Relaxed structures from a DFT study of W on Hf's site near the interface of amorphous HfO2 on amorphous SiO2

They can include metastable forms and reference structures, such as a clean host or a free molecule. Learned potentials proposed many of the starting structures, and made any amorphous part.

A periodic cell (Hf39O150Si35W, charge -4), relaxed in r2SCAN:
225
Lattice="11 0 0 0 11 0 0 0 24.3671" pbc="T T T"
O 4.042 5.869 -0.002
Si 8.036 2.517 0.137
O 0.713 9.028 0.493
O 1.189 3.396 0.567
O 7.093 1.414 0.903
O 9.375 2.944 0.952
O 8.889 5.96 1.046
Hf 10.698 4.859 1.125
Hf 4.335 7.502 1.194
O 2.134 0.279 1.301
O 6.358 6.704 1.368
O 4.341 1.165 1.474
O 8.625 8.683 1.525
Hf 0.118 10.656 1.512
Hf 7.298 10.299 1.636
O 5.234 9.247 1.818
Hf 2.443 2.262 1.941
O 9.179 0.259 1.958
Hf 7.476 5.33 2.392
O 0.66 6.028 2.418
O 4.181 3.446 2.456
O 2.717 8.931 2.488
O 3.362 6.603 2.677
Hf 3.825 10.495 2.749
O 0.352 1.516 2.796
Hf 5.757 2.178 2.785
O 7.404 3.279 2.792
O 6.006 0.198 3.004
Hf 9.378 2.166 2.997
O 9.782 4.351 2.994
O 0.018 9.11 2.999
O 1.748 3.662 3.415
Hf 1.538 7.676 3.466
Hf 9.223 8.284 3.452
O 7.617 9.49 3.589
O 2.854 1.195 3.745
Hf 3.746 4.968 3.739
O 5.783 5.286 3.652
O 7.998 6.611 3.889
O 8.411 0.997 4.349
Hf 0.228 4.899 4.402
O 10.62 6.988 4.532
O 4.321 9.999 4.706
O 5.602 1.747 4.81
Hf 1.332 2.031 4.85
O 2.032 5.947 4.801
O 10.253 2.851 4.899
Hf 6.313 10.295 4.867
O 2.018 8.65 5.229
Hf 6.502 6.254 5.347
O 3.913 3.863 5.438
O 6.016 8.288 5.374
O 9.435 9.009 5.411
O 0.295 0.315 5.504
O 4.418 6.323 5.577
Hf 9.242 0.098 5.908
O 1.344 3.806 5.913
O 7.385 4.467 5.884
Hf 4.019 8.37 6.094
O 10.136 5.252 6.225
Hf 4.531 2.197 6.387
Hf 9.877 7.266 6.444
O 2.539 1.566 6.54
Hf 8.98 3.554 6.484
O 7.346 10.544 6.597
Hf 2.744 5.145 6.656
Hf 1.065 9.867 6.716
O 8.564 1.665 7.041
O 7.936 6.842 6.953
O 2.941 9.806 7.276
O 5.021 0.434 7.377
O 0.511 7.968 7.371
O 3.172 7.013 7.576
O 10.021 10.189 7.626
O 6.038 2.731 7.726
O 5.094 8.678 7.859
O 3.466 3.615 7.997
Hf 6.935 0.844 8.13
O 0.046 2.888 8.1
O 1.269 5.449 8.113
O 5.608 5.643 8.307
Hf 1.841 2.08 8.401
O 1.125 0.196 8.472
O 8.8 4.124 8.454
Hf 7.678 5.902 8.764
Hf 4.064 10.36 8.884
Hf 1.734 7.316 9.007
Hf 10.793 4.537 9.182
O 9.66 6.438 9.165
Hf 5.156 3.824 9.25
Hf 4.837 7.343 9.291
O 3.451 1.296 9.482
O 6.166 10.373 9.501
Hf 10.371 10.554 9.548
O 8.468 1.013 9.575
O 3.187 8.639 9.65
O 6.913 7.461 9.779
O 0.459 8.797 9.844
O 3.376 6.083 10.062
O 5.986 2.09 10.2
O 6.933 4.482 10.157
O 1.411 3.477 10.294
Hf 8.017 2.766 10.525
O 9.044 9.182 10.536
O 0.824 6.1 10.572
O 10.992 0.861 10.882
O 9.841 3.627 10.884
Hf 10.261 7.505 10.893
Hf 7.072 9.274 10.883
O 4.02 3.692 11.004
O 5.135 8.309 11.278
O 3.973 10.617 11.291
Hf 4.263 1.673 11.408
Hf 2.481 4.997 11.452
Hf 0.279 2.522 11.79
O 8.906 6.515 12.035
Si 4.195 9.292 12.172
O 7.261 10.745 12.173
O 2.403 1.879 12.337
O 7.953 2.253 12.416
O 0.261 7.854 12.566
O 2.903 8.665 12.934
Si 7.022 1.076 13.043
O 5.473 1.545 12.972
O 0.924 4.274 12.976
O 7.215 8.147 13.032
O 3.378 5.821 13.057
Si 8.341 7.02 13.426
O 5.152 9.689 13.46
O 0.285 1.79 13.69
Si 1.829 1.387 13.794
O 2 10.82 13.99
Si 0.014 7.581 14.112
Si 6.101 8.609 14.168
O 9.56 4.118 14.338
O 7.649 5.868 14.326
Si 2.31 9.297 14.316
Si 0.162 4.526 14.404
Si 4.246 5.978 14.383
O 5.28 7.248 14.43
O 9.419 7.795 14.377
O 7.476 0.787 14.59
O 5.027 4.563 14.63
O 0.352 6.107 14.654
O 2.734 2.146 14.886
O 0.982 8.601 14.906
Si 8.354 4.732 15.242
O 6.975 9.294 15.359
O 3.406 9.24 15.509
O 0.674 3.842 15.779
O 7.168 3.766 15.825
O 3.391 6.215 15.761
Si 7.647 10.745 15.79
Si 5.545 3.86 15.996
O 4.89 2.397 16.286
O 9.2 10.744 16.321
Si 3.335 1.947 16.365
O 9.1 5.401 16.51
O 0.261 1.392 16.783
O 3.037 0.45 16.854
Si 3.353 9.882 16.988
O 6.843 0.215 17.111
Si 0.838 2.904 17.072
O 4.987 4.764 17.242
Si 4.104 6.138 17.218
O 2.438 2.863 17.362
Si 10.004 0.597 17.458
O 5.18 7.316 17.485
O 4.748 9.839 17.715
O 2.338 9.006 17.874
O 9.09 1.772 18.13
Si 8.804 5.662 18.072
O 7.42 6.406 18.226
Si 6.157 10.311 18.249
O 2.971 6.394 18.341
O 0.083 3.434 18.408
O 6.973 8.94 18.541
Si 6.315 7.46 18.642
O 9.989 6.537 18.683
O 10.497 10.674 18.695
O 8.617 4.248 18.811
Si 9.626 3.023 19.021
Si 2.518 7.834 18.994
O 5.951 0.135 19.595
O 1.098 7.621 19.629
Si 10.586 7.292 19.976
O 5.777 7.109 20.115
O 3.546 8.35 20.118
O 9.83 8.689 20.249
Si 9.953 10.292 20.199
O 8.468 10.87 20.361
O 9.651 2.725 20.611
Si 7.011 0.447 20.774
O 7.138 2.054 20.785
Si 4.588 7.605 21.138
O 10.515 6.358 21.274
O 10.938 10.899 21.326
Si 8.328 2.808 21.57
O 7.859 4.316 21.833
O 3.806 6.343 21.765
O 6.547 10.838 22.145
O 5.187 8.646 22.185
O 1.005 2.059 22.486
O 5.27 4.366 22.544
O 1.102 7.964 22.569
Si 0.595 0.492 22.703
O 4.494 1.701 22.799
O 2.672 4.128 22.823
Si 10.803 6.973 22.775
Si 3.908 5.186 22.929
O 8.518 2.079 23.002
Si 6.765 4.775 22.954
O 1.984 10.518 22.979
O 6.92 6.344 23.083
Si 5.539 9.98 23.143
O 9.487 7.785 23.208
Si 2.046 2.801 23.578
Si 1.781 8.942 23.685
O 0.103 5.762 23.782
W 3.65 0.775 23.931
O 10.707 0.348 24.014
O 6.816 9.339 24.139
O 3.224 8.471 24.168
O 7.143 3.919 24.339
Hf 7.913 7.515 24.35

A periodic cell (Hf39O150Si35W, charge -4), relaxed in r2SCAN:
225
Lattice="11 0 0 0 11 0 0 0 24.3671" pbc="T T T"
O 7.172 3.973 0.03
W 3.859 10.77 0.117
Si 8.05 2.553 0.162
O 1.259 3.404 0.525
O 0.627 8.999 0.475
O 7.104 1.466 0.926
O 9.402 2.954 0.963
O 8.894 5.992 1.118
Hf 10.679 4.814 1.15
Hf 4.308 7.535 1.202
O 6.306 6.796 1.413
O 8.737 8.746 1.445
O 5.115 9.465 1.51
Hf 7.279 10.336 1.548
Hf 0.055 10.628 1.533
O 2.047 0.175 1.567
O 4.339 1.099 1.648
Hf 2.455 2.191 1.921
O 9.143 0.285 1.954
Hf 7.417 5.331 2.392
O 0.646 6.027 2.397
O 4.182 3.395 2.458
O 2.842 8.781 2.506
O 3.366 6.481 2.605
O 0.3 1.533 2.83
Hf 5.771 2.134 2.829
O 7.419 3.286 2.82
Hf 3.724 10.508 2.87
O 6.046 0.151 3.029
Hf 9.341 2.148 3.03
O 9.815 4.309 3.014
O 0.041 9.084 3.014
O 1.748 3.64 3.398
Hf 9.21 8.237 3.383
O 7.509 9.318 3.423
Hf 1.546 7.636 3.47
Hf 3.716 4.906 3.731
O 5.764 5.248 3.663
O 2.829 1.215 3.831
O 7.995 6.556 3.897
O 8.379 0.877 4.347
Hf 0.212 4.897 4.419
O 10.611 6.981 4.523
O 5.59 1.757 4.824
O 2.024 5.94 4.788
O 4.402 9.968 4.788
Hf 6.404 10.19 4.836
Hf 1.288 2.027 4.862
O 10.195 2.811 4.943
O 2.044 8.664 5.215
O 9.32 9.001 5.329
Hf 6.49 6.196 5.366
O 6.057 8.22 5.397
O 0.279 0.285 5.514
O 3.897 3.854 5.467
O 4.404 6.31 5.583
Hf 9.238 0.092 5.941
O 1.315 3.815 5.902
O 7.389 4.436 5.924
Hf 4.048 8.351 6.121
O 10.117 5.267 6.233
Hf 4.501 2.168 6.389
Hf 9.843 7.292 6.413
Hf 8.993 3.547 6.532
O 2.498 1.563 6.561
O 7.323 10.534 6.618
Hf 2.735 5.137 6.664
Hf 1.072 9.846 6.718
O 7.934 6.824 6.973
O 8.546 1.653 7.053
O 0.509 7.934 7.333
O 2.929 9.776 7.321
O 4.983 0.44 7.439
O 3.17 6.998 7.585
O 9.996 10.083 7.607
O 6.012 2.73 7.716
O 5.098 8.663 7.884
O 3.438 3.604 8.013
Hf 6.902 0.836 8.14
O 0.024 2.906 8.093
O 1.263 5.439 8.128
O 5.61 5.639 8.3
O 1.056 0.201 8.443
Hf 1.812 2.071 8.419
O 8.786 4.103 8.509
Hf 7.677 5.896 8.783
Hf 4.06 10.341 8.922
Hf 1.727 7.309 8.998
Hf 5.141 3.824 9.24
Hf 10.79 4.541 9.21
O 9.654 6.418 9.207
Hf 4.836 7.323 9.314
O 3.394 1.26 9.508
O 6.162 10.357 9.521
Hf 10.338 10.551 9.528
O 8.468 0.996 9.569
O 3.184 8.607 9.679
O 6.911 7.446 9.802
O 0.448 8.794 9.815
O 3.39 6.044 10.054
O 5.974 2.072 10.176
O 6.907 4.478 10.172
O 1.4 3.47 10.299
Hf 8.016 2.773 10.499
O 9.04 9.175 10.541
O 0.839 6.111 10.593
O 10.996 0.846 10.865
O 9.84 3.615 10.903
Hf 10.271 7.516 10.904
Hf 7.072 9.264 10.9
O 4.016 3.671 11.006
O 5.139 8.291 11.302
O 3.976 10.599 11.299
Hf 4.258 1.662 11.404
Hf 2.488 4.982 11.457
Hf 0.275 2.499 11.793
O 8.931 6.521 12.066
Si 4.2 9.28 12.188
O 7.267 10.745 12.176
O 2.401 1.863 12.338
O 7.947 2.261 12.392
O 0.255 7.922 12.574
Si 7.024 1.087 13.028
O 5.471 1.545 12.965
O 0.945 4.257 12.968
O 7.232 8.157 13.05
O 2.91 8.657 12.957
O 3.398 5.818 13.052
Si 8.359 7.032 13.451
O 5.159 9.695 13.468
O 0.286 1.78 13.696
Si 1.833 1.386 13.8
O 2.007 10.821 14.008
Si 0.02 7.605 14.114
Si 6.115 8.624 14.18
O 9.576 4.11 14.31
Si 2.319 9.298 14.333
Si 0.175 4.533 14.385
O 7.672 5.878 14.352
Si 4.268 5.985 14.376
O 5.297 7.259 14.431
O 9.43 7.812 14.405
O 7.487 0.817 14.574
O 5.058 4.575 14.626
O 0.362 6.116 14.608
O 2.738 2.159 14.883
O 0.996 8.599 14.931
Si 8.385 4.721 15.235
O 6.984 9.328 15.365
O 3.416 9.252 15.524
O 7.195 3.767 15.829
O 0.691 3.874 15.772
O 3.412 6.218 15.754
Si 7.646 10.789 15.785
Si 5.571 3.875 15.995
O 4.898 2.421 16.285
O 9.191 10.808 16.337
Si 3.342 1.973 16.361
O 9.178 5.361 16.49
O 0.261 1.444 16.79
O 3.037 0.477 16.857
Si 3.353 9.91 16.994
O 6.823 0.279 17.086
Si 0.853 2.949 17.073
O 5.028 4.79 17.24
Si 4.143 6.165 17.203
O 2.453 2.897 17.358
O 5.224 7.347 17.437
Si 10.005 0.656 17.469
O 4.751 9.867 17.714
O 2.342 9.036 17.886
Si 8.883 5.717 18.031
O 7.517 6.506 18.106
O 9.112 1.837 18.167
Si 6.156 10.367 18.229
O 3.019 6.429 18.332
O 0.112 3.488 18.417
O 6.996 9.007 18.501
O 10.082 6.606 18.607
Si 6.381 7.509 18.569
O 10.512 10.71 18.683
O 8.667 4.345 18.841
Si 9.656 3.097 19.046
Si 2.574 7.865 18.998
O 5.945 0.201 19.569
O 1.18 7.642 19.694
Si 10.647 7.314 19.943
O 5.874 7.118 20.042
O 3.644 8.39 20.077
O 9.89 8.707 20.242
Si 9.949 10.316 20.174
O 8.447 10.858 20.287
O 9.68 2.818 20.642
Si 7.031 0.502 20.727
O 7.194 2.107 20.733
Si 4.712 7.654 21.078
O 10.527 6.316 21.193
O 10.859 10.976 21.327
Si 8.338 2.867 21.577
O 3.93 6.368 21.677
O 7.817 4.356 21.858
O 5.332 8.693 22.101
O 6.569 10.969 22.124
O 1.133 2.016 22.443
Si 0.613 0.477 22.69
O 2.659 4.215 22.732
O 5.244 4.343 22.665
Si 10.789 6.828 22.734
O 1.153 7.746 22.651
Si 3.908 5.265 22.88
O 1.872 10.388 22.875
O 8.51 2.138 23.011
Si 6.752 4.8 23.01
O 6.874 6.367 23.143
O 9.51 7.702 23.149
Si 5.649 10.031 23.129
Si 2.024 2.918 23.482
O 10.976 5.567 23.701
Si 1.676 8.909 23.658
O 10.771 0.428 24.039
O 6.982 9.351 24.041
O 3.069 1.888 24.151
O 3.202 8.683 24.169
O 3.928 6.029 24.282
Hf 7.971 7.541 24.343

A periodic cell (Hf39O150Si35W, charge +2), relaxed in HSE06:
225
Lattice="11 0 0 0 11 0 0 0 24.3671" pbc="T T T"
W 3.46 0.092 0.168
O 6.877 3.477 0.176
Si 7.994 2.29 0.255
Hf 7.816 7.196 0.316
O 1.308 3.238 0.423
Hf 4.449 6.958 0.542
O 7.086 1.136 1.004
O 1.181 8.648 1.032
O 1.801 0.539 1.13
Hf 10.497 4.579 1.136
O 9.298 2.738 1.152
O 6.107 7.996 1.182
O 4.216 1.251 1.385
O 8.829 8.534 1.448
O 3.623 9.758 1.41
O 8.633 5.687 1.51
Hf 7.298 10.049 1.528
Hf 0.004 10.567 1.586
O 9.093 0.035 2.03
Hf 2.381 2.37 2.053
O 0.621 5.803 2.212
O 3.477 6.65 2.265
O 4.171 3.428 2.596
Hf 5.702 1.988 2.773
O 0.167 1.234 2.927
O 5.698 10.838 2.862
O 7.396 2.992 3.024
Hf 1.487 7.603 2.953
O 0.084 9.2 3.07
Hf 9.243 1.841 3.162
O 1.43 3.436 3.339
O 9.828 4.085 3.252
Hf 7.927 4.938 3.383
O 7.441 9.205 3.388
Hf 3.68 10.385 3.411
Hf 9.249 8.36 3.475
O 2.674 1.074 3.726
Hf 4.051 5.223 3.721
O 6.029 5.544 3.662
O 2.759 8.743 4.056
Hf 0.4 4.998 4.311
O 10.885 7.093 4.292
O 8.141 0.6 4.36
O 8.341 6.725 4.386
O 2.206 5.977 4.505
O 5.445 1.645 4.691
Hf 6.556 10.21 4.897
Hf 1.165 1.905 4.971
O 10.048 2.256 5.148
O 4.543 10.169 5.164
O 3.912 3.895 5.295
O 9.31 9.119 5.361
O 7.713 4.46 5.487
O 4.492 6.318 5.546
O 6.122 8.234 5.495
O 0.338 0.132 5.717
O 1.292 3.835 5.747
Hf 6.574 6.286 5.783
O 10.224 5.297 5.994
Hf 9.217 0.286 6.08
Hf 9.868 7.288 6.195
Hf 4.116 8.377 6.168
Hf 4.473 2.229 6.368
O 2.452 1.639 6.574
Hf 9.19 3.577 6.628
Hf 2.751 5.125 6.57
O 7.295 10.656 6.693
O 8.398 1.819 7.124
O 8.11 6.844 7.086
O 0.497 8.009 7.092
O 2.782 9.703 7.316
Hf 0.82 10.046 7.308
O 3.125 7.001 7.387
O 4.903 0.558 7.517
O 5.944 2.889 7.601
O 9.801 10.333 7.781
O 3.453 3.669 7.904
O 5.08 8.71 7.876
O 0.017 3.063 7.968
O 1.284 5.463 8.018
O 5.895 5.797 8.018
Hf 6.78 0.997 8.246
Hf 1.846 2.24 8.511
O 8.836 4.259 8.485
O 0.888 0.484 8.711
Hf 1.695 7.376 8.778
Hf 7.843 6.055 8.961
Hf 4.048 10.335 8.952
Hf 5.145 4.007 9.245
Hf 10.851 4.622 9.265
O 9.845 6.489 9.256
Hf 4.931 7.359 9.366
O 3.348 1.256 9.5
O 0.467 8.933 9.51
O 8.455 1.152 9.632
O 3.211 8.464 9.627
O 6.094 10.435 9.568
O 6.956 7.598 9.809
Hf 10.077 10.839 9.759
O 3.846 5.755 9.889
O 5.998 2.207 10.038
O 6.895 4.644 10.171
O 1.412 3.496 10.257
O 1.114 6.248 10.487
Hf 7.997 2.93 10.592
O 9.092 9.26 10.632
O 9.88 3.671 10.888
Hf 10.47 7.699 10.893
O 4.016 3.617 10.993
Hf 7.077 9.345 10.997
O 10.852 0.879 11.178
O 5.131 8.327 11.288
O 3.912 10.564 11.278
Hf 4.215 1.646 11.415
Hf 2.622 5.041 11.452
Hf 0.308 2.589 11.933
O 9.08 6.61 11.881
O 7.404 10.919 12.079
Si 4.231 9.307 12.245
O 2.412 1.884 12.381
O 7.872 2.457 12.443
O 0.44 7.979 12.549
O 5.482 1.53 12.897
O 7.327 8.163 12.899
Si 7.054 1.173 13.024
O 1.067 4.34 12.964
O 3.524 5.917 12.953
O 3.033 8.716 13.144
Si 8.485 7.044 13.296
O 5.34 9.732 13.385
O 0.363 1.895 13.802
Si 1.898 1.446 13.9
O 7.769 5.88 14.141
Si 0.141 7.666 14.098
Si 6.262 8.618 14.102
O 2.09 10.887 14.091
O 9.68 4.183 14.249
Si 4.344 6.055 14.333
O 9.531 7.828 14.254
Si 0.271 4.603 14.416
O 5.416 7.29 14.363
O 7.58 0.841 14.508
Si 2.408 9.385 14.503
O 5.05 4.617 14.587
O 0.487 6.183 14.588
O 2.802 2.237 14.953
O 1.042 8.674 14.969
Si 8.425 4.766 15.128
O 7.218 9.27 15.216
O 7.215 3.84 15.719
O 3.475 6.361 15.682
O 3.454 9.365 15.741
Si 7.658 10.783 15.702
O 0.705 3.952 15.825
Si 5.601 3.972 15.975
O 4.904 2.56 16.376
O 9.145 5.444 16.402
Si 3.359 2.083 16.462
O 9.091 10.905 16.459
O 6.5 0.135 16.748
O 0.2 1.538 16.862
O 3.058 0.59 16.975
Si 0.824 3.032 17.144
Si 4.189 6.315 17.142
O 5.114 4.973 17.176
Si 3.333 10.033 17.22
O 2.42 2.984 17.433
O 5.249 7.518 17.409
Si 9.976 0.721 17.551
Si 8.877 5.754 17.953
O 7.604 6.683 18.079
O 2.296 9.134 18.081
O 4.617 10.027 18.166
Si 6.138 10.474 18.153
O 3.064 6.538 18.286
O 9.094 1.839 18.354
O 0.054 3.562 18.482
Si 6.413 7.613 18.531
O 10.159 6.499 18.566
O 6.965 9.137 18.558
O 10.522 10.698 18.693
O 8.576 4.39 18.764
Si 9.592 3.192 19.101
Si 2.546 7.873 19.075
O 6.437 0.614 19.22
O 1.181 7.543 19.812
Si 10.627 7.224 19.912
O 5.886 7.095 19.983
O 9.809 8.603 20.143
Si 10.046 10.194 20.154
O 3.584 8.255 20.278
Si 7.202 0.531 20.606
O 8.706 10.972 20.581
O 9.564 3.021 20.734
Si 4.698 7.377 21.04
O 7.145 2.049 21.127
O 10.409 6.255 21.196
O 0.157 10.528 21.302
O 6.368 10.516 21.529
O 3.983 6.04 21.619
Si 8.334 2.909 21.775
O 7.732 4.349 22.254
O 5.397 8.185 22.304
O 2.427 3.885 22.371
O 5.137 3.93 22.562
Si 3.762 4.801 22.648
O 0.797 1.656 22.651
Si 0.51 0.054 22.765
Si 10.388 6.668 22.751
Si 6.03 9.604 22.763
O 0.597 7.762 22.966
O 8.966 7.304 23.124
O 8.655 2.081 23.158
Si 1.845 2.699 23.301
Si 6.479 4.443 23.29
O 1.933 10.144 23.282
O 4.801 10.459 23.511
O 3.105 1.679 23.577
O 10.61 5.397 23.751
O 3.153 7.94 23.825
Si 1.677 8.522 23.855
O 7.19 9.47 23.866
O 6.29 5.925 23.954
O 10.556 10.685 23.984
O 3.678 5.28 24.179

A periodic cell (Hf39O150Si35W, charge +2), relaxed in HSE06:
225
Lattice="11 0 0 0 11 0 0 0 24.3671" pbc="T T T"
Si 8.192 2.176 0.016
W 3.494 10.987 0.13
Hf 7.756 7.134 0.29
O 7.338 0.932 0.506
O 1.252 3.338 0.538
Hf 4.316 6.739 0.741
O 9.386 2.707 0.981
Hf 10.461 4.63 1.114
O 1.122 8.591 1.081
O 4.039 9.672 1.27
O 6.071 7.258 1.383
O 4.144 1.238 1.54
O 8.612 5.649 1.492
O 8.737 8.566 1.487
O 2.013 0.18 1.569
Hf 7.38 10.169 1.579
Hf 0.041 10.569 1.613
O 9.124 0.095 2.103
Hf 2.291 2.266 2.116
O 0.552 5.784 2.28
O 3.262 6.536 2.378
O 4.043 3.453 2.69
O 0.222 1.327 2.804
O 7.349 2.929 2.828
O 5.792 0.016 2.877
Hf 5.548 2.081 2.958
Hf 1.356 7.619 2.995
O 10.955 9.207 3.088
Hf 9.261 1.896 3.162
O 9.756 4.056 3.225
Hf 3.621 10.452 3.223
Hf 7.839 4.912 3.318
O 7.375 9.278 3.433
O 1.443 3.443 3.457
Hf 9.14 8.351 3.504
O 5.926 5.384 3.742
Hf 3.928 5.196 3.83
O 2.655 8.855 3.835
O 2.732 1.155 3.888
O 8.187 6.704 4.309
O 10.774 7.09 4.332
O 8.149 0.674 4.388
Hf 0.351 4.975 4.354
O 2.108 6.013 4.661
O 5.479 1.691 4.865
Hf 6.489 10.317 4.909
O 4.476 10.136 5.02
Hf 1.209 1.962 5.07
O 10.067 2.292 5.143
O 3.851 3.915 5.415
O 7.704 4.419 5.434
O 9.267 9.105 5.405
O 6.123 8.29 5.546
O 4.463 6.393 5.566
O 0.327 0.161 5.732
Hf 6.552 6.327 5.715
O 1.247 3.864 5.856
O 10.181 5.32 6.026
Hf 9.205 0.302 6.094
Hf 4.14 8.437 6.225
Hf 9.869 7.322 6.259
Hf 4.436 2.27 6.503
Hf 9.144 3.603 6.622
O 2.427 1.662 6.696
Hf 2.694 5.181 6.659
O 7.279 10.696 6.712
O 8.071 6.816 7.066
O 0.495 8.065 7.136
O 8.41 1.83 7.159
O 2.788 9.746 7.341
Hf 0.828 10.108 7.333
O 4.906 0.559 7.545
O 3.139 7.047 7.473
O 5.933 2.909 7.705
O 9.803 10.372 7.811
O 5.086 8.766 7.92
O -0.001 3.08 8.04
O 3.424 3.711 7.999
O 1.236 5.532 8.068
O 5.838 5.813 8.108
Hf 6.791 1.011 8.278
O 8.813 4.302 8.471
Hf 1.817 2.281 8.605
O 0.892 0.499 8.776
Hf 1.678 7.437 8.845
Hf 7.793 6.067 8.968
Hf 4.04 10.379 9.008
Hf 5.122 4.051 9.33
Hf 10.799 4.659 9.286
O 9.798 6.533 9.264
Hf 4.913 7.39 9.389
O 3.357 1.298 9.543
O 0.432 8.972 9.57
O 6.096 10.474 9.619
O 8.424 1.17 9.688
O 3.196 8.528 9.673
O 6.941 7.631 9.835
Hf 10.074 10.862 9.793
O 3.819 5.809 9.961
O 5.968 2.234 10.14
O 6.899 4.655 10.226
O 1.38 3.562 10.3
O 1.079 6.311 10.532
Hf 7.95 2.921 10.689
O 9.059 9.308 10.673
O 9.825 3.722 10.92
Hf 10.405 7.72 10.915
Hf 7.052 9.372 11.047
O 3.989 3.661 11.064
O 10.81 0.946 11.205
O 5.12 8.352 11.314
O 3.923 10.605 11.31
Hf 4.217 1.685 11.469
Hf 2.605 5.1 11.51
Hf 0.277 2.659 11.941
O 8.99 6.657 11.899
O 7.353 10.896 12.221
Si 4.187 9.315 12.253
O 2.375 1.918 12.376
O 7.859 2.431 12.541
O 0.325 8.005 12.594
O 1.065 4.416 12.94
O 5.45 1.555 12.979
O 3.545 5.923 13.027
O 7.248 8.185 12.985
O 2.919 8.707 13.031
Si 7.011 1.172 13.145
Si 8.396 7.046 13.326
O 5.233 9.719 13.455
O 0.355 2.025 13.829
Si 1.837 1.415 13.861
O 1.776 10.833 13.862
O 7.739 5.831 14.146
Si 0.029 7.664 14.135
Si 6.195 8.658 14.194
O 9.706 4.175 14.288
O 9.427 7.81 14.317
Si 2.223 9.39 14.348
Si 0.291 4.618 14.403
Si 4.368 6.032 14.408
O 5.397 7.305 14.499
O 5.109 4.598 14.617
O 0.437 6.197 14.607
O 7.467 0.878 14.669
O 2.877 1.953 14.943
O 0.937 8.671 14.987
Si 8.452 4.774 15.154
O 7.126 9.35 15.318
O 3.309 9.465 15.521
O 0.872 3.968 15.749
O 7.276 3.83 15.775
O 3.48 6.253 15.758
Si 7.788 10.787 15.799
Si 5.653 3.88 15.972
O 9.378 10.835 16.201
O 5.04 2.399 16.258
Si 3.496 1.94 16.434
O 9.192 5.503 16.395
O 0.467 1.492 16.703
Si 1.036 3.002 17.018
Si 3.416 9.943 17.047
O 3.185 0.529 17.141
O 7.083 0.137 17.202
O 5.069 4.758 17.223
Si 4.141 6.096 17.232
Si 10.184 0.705 17.318
O 2.623 2.978 17.321
O 4.931 9.775 17.449
O 5.184 7.266 17.624
O 9.246 1.9 17.921
Si 8.945 5.773 17.958
O 2.504 9.016 17.999
O 7.553 6.487 18.135
Si 6.212 10.26 18.214
O 0.259 3.519 18.349
O 2.961 6.329 18.321
O 10.128 6.661 18.576
O 10.675 10.815 18.605
O 8.793 4.368 18.736
Si 6.383 7.385 18.688
Si 9.773 3.117 18.834
O 6.915 8.906 18.752
Si 2.606 7.763 19.025
O 5.872 0.165 19.52
O 1.226 7.601 19.787
Si 10.662 7.355 19.923
O 8.45 10.93 19.857
Si 9.951 10.379 19.99
O 5.947 6.869 20.169
O 3.691 8.144 20.175
O 9.962 8.793 20.171
O 9.713 2.691 20.418
Si 7.079 0.347 20.554
O 7.182 1.898 20.988
Si 4.716 7.329 21.109
O 10.388 6.404 21.204
O 10.537 0.08 21.357
Si 8.469 2.744 21.408
O 7.989 4.199 21.835
O 3.969 6.07 21.79
O 6.943 10.42 21.855
O 5.33 3.921 22.258
O 5.282 8.339 22.26
O 2.586 3.89 22.505
O 0.586 2.155 22.602
Si 10.54 0.931 22.706
Si 3.98 4.722 22.683
O 9.028 1.877 22.832
Si 10.389 6.824 22.767
Si 6.748 4.403 22.883
O 0.621 7.893 22.936
Si 6.018 9.624 22.863
O 9.025 7.525 23.183
O 4.875 10.73 23.344
Si 1.791 2.834 23.417
O 6.694 5.883 23.448
O 2.232 10.005 23.577
O 2.827 1.644 23.837
O 10.609 5.529 23.759
O 3.063 7.625 23.925
Si 1.717 8.456 23.938
O 10.602 0.11 24.058
O 7.161 3.356 24.067
O 6.847 9.2 24.176
O 4.111 4.989 24.275
